DFT results

We ran r²SCAN+rVV10 shifted to the HSE06 gap on CaY2Te4 (space group No. 74) and found that its refractive index at long wavelengths is 2.72, its electronic permittivity is 7.40, its refractive index at 589 nm is 3.16, its birefringence at long wavelengths is 0.072, its birefringence at 589 nm is 0.192 and its onset of direct absorption at 1 per μm is 2.40 eV.

When LiAc2SbO6 (space group No. 12) is calculated with r2SCAN meta-GGA, the electrons per atom (filled shells, Sb 5p) is 1.0, the band centre from the valence band top (filled shells, Sb 5p) is -4.04 eV, the electrons per atom (filled shells, O 2p) is 4.9 and the band centre from the valence band top (filled shells, O 2p) is -1.72 eV.

When selenate jarosite RbFe3(SeO4)2(OH)6 is calculated with r²SCAN+U, the electrons per atom (filled shells, Rb 4p) is 6.0, the band centre from the valence band top (filled shells, Rb 4p) is -8.24 eV, the electrons per atom (filled shells, Fe 3d) is 5.6, the band centre from the valence band top (filled shells, Fe 3d) is -6.08 eV, the electrons per atom (filled shells, H 1s) is 0.3 and the band centre from the valence band top (filled shells, H 1s) is -6.11 eV.

We ran r2SCAN meta-GGA on FeCo5Ni12 (space group No. 65) and found that its plasma frequency is 6.23 eV, its rms Fermi velocity is 4.45 ×10⁵ m/s, its resistivity times mean free path is 8.11 ×10⁻¹⁶ Ω m², its lowest plasma frequency is 6.00 eV, its highest plasma frequency is 6.40 eV and its resistivity times mean free path along best axis is 7.26 ×10⁻¹⁶ Ω m².

We ran r²SCAN+U on KPbMoF6 (space group P-31c) and found that its sizes of spin moments (with spin-orbit coupling, Mo) is 1.76 μB and its net spin moment (with spin-orbit coupling) is 2.99 μB per formula unit.

When C15H12O2S (space group P-1) is calculated with r²SCAN+rVV10, the hole mass (at 6° from a) is 1.8 m_e, the hole mass (at 8° from the normal to the ac plane) is 15 m_e and the hole mass (at 22° from [101]) is 24 m_e.

When Ta2CrB2 (space group No. 127) is calculated with r2SCAN meta-GGA, the reflectance (450 nm) is 50 %, the reflectance (550 nm) is 53 %, the reflectance (633 nm) is 53 % and the reflectance (650 nm) is 54 %.

We ran HSE06 hybrid DFT on CaVO3 (space group No. 2) and found that its sizes of the largest moments within atomic spheres (V) is 0.76 μB.

We ran r²SCAN+U on Na4FeAl3O8 (space group P1) and found that its effective density of valence states at 300 K is 1.1e+21 per cm³, its distance to the next valence band of its spin is 0.01 eV and its distance to the valence top of the other spin is 0.38 eV.

We ran r2SCAN meta-GGA on Ti2VFe5B2 (space group P4/mbm) and found that its electrons per atom (filled shells, B 2p) is 2.7 and its band centre from the Fermi level (filled shells, B 2p) is -4.08 eV.

We ran r²SCAN + spin-orbit coupling on C7H12N4O5 (space group No. 4) and found that its r2SCAN gap with the coupling is 4.14 eV.

We ran r²SCAN+rVV10 shifted to the HSE06 gap on Al2Te3 (space group No. 146) and found that its refractive index at long wavelengths is 2.76, its electronic permittivity is 7.63, its refractive index at 589 nm is 3.07, its birefringence at long wavelengths is 0.159, its birefringence at 589 nm is 0.292 and its onset of direct absorption at 1 per μm is 2.07 eV.

When AgMgP2O7 (space group C2) is calculated with r2SCAN meta-GGA, the mean electron mass is 9.20 m_e.

We ran r2SCAN meta-GGA on LiRuSn4 (space group No. 140) and found that its nearest neighbours (Li–Ru) is 2.79 Å and its nearest neighbours (Ru–Sn) is 2.80 Å.

We ran r2SCAN meta-GGA on YMg2Ga (space group P4/mmm) and found that its wavelength (dip in reflectance) is 640 nm and its reflectance (dip in reflectance) is 56 %.

We ran r2SCAN meta-GGA on Ti3AsN2 (space group No. 194) and found that its nearest neighbours (Ti–N) is 2.09 Å and its nearest neighbours (Ti–As) is 2.60 Å.

When Ho5Ni2Bi (space group I4/mcm) is calculated with r2SCAN meta-GGA, the electrons per atom (filled shells, Bi 6p) is 3.8 and the band centre from the Fermi level (filled shells, Bi 6p) is -3.11 eV.

When TaMo6 (space group R-3) is calculated with r2SCAN meta-GGA (remark: metallic, and in good metals electrons carry most of the heat), the bulk over shear modulus is 2.19, the longitudinal sound speed is 6.13 km/s, the transverse sound speed is 3.26 km/s, the mean sound speed is 3.65 km/s, the Debye temperature is 432 K and the minimum lattice thermal conductivity is 1.1 W/(m K).

We ran r2SCAN meta-GGA on hcp Pt and found that its interband ε2 (3 eV) is 13 and its interband ε2 (5 eV) is 5.1.

We ran r²SCAN+rVV10 on Tm6CoBi2 (space group P-62m) and found that its electrons per atom (filled shells, Tm 5d) is 2.1, its band centre from the Fermi level (filled shells, Tm 5d) is -1.77 eV, its electrons per atom (filled shells, Co 3d) is 7.8, its band centre from the Fermi level (filled shells, Co 3d) is -1.82 eV, its electrons per atom (filled shells, Bi 6s) is 1.6 and its band centre from the Fermi level (filled shells, Bi 6s) is -11.51 eV.

When CuSbOTe (space group No. 57) is calculated with r2SCAN meta-GGA, the mean Bader basin volume (Cu) is 14.5 Å³, the mean Bader basin volume (Sb) is 20.5 Å³, the mean Bader basin volume (O) is 13.7 Å³ and the mean Bader basin volume (Te) is 31.1 Å³.

We ran r²SCAN+U shifted to the HSE06 gap on Sr2ScMoO6 (space group C2/m) and found that its refractive index at long wavelengths is 2.22, its electronic permittivity is 4.92, its refractive index at 589 nm is 2.31, its birefringence at long wavelengths is 0.063, its birefringence at 589 nm is 0.065 and its onset of direct absorption at 1 per μm is 2.83 eV.

We ran r²SCAN+U+rVV10 on Hg3VS2F6 (space group No. 12) and found that its energy of formation is -1.9 eV/atom.

When Ag6Ga3Al2 (space group No. 166) is calculated with r2SCAN meta-GGA, the plasma frequency is 7.63 eV, the rms Fermi velocity is 10.9 ×10⁵ m/s, the resistivity times mean free path is 9.66 ×10⁻¹⁶ Ω m², the lowest plasma frequency is 6.28 eV, the highest plasma frequency is 8.22 eV and the resistivity times mean free path along best axis is 8.19 ×10⁻¹⁶ Ω m².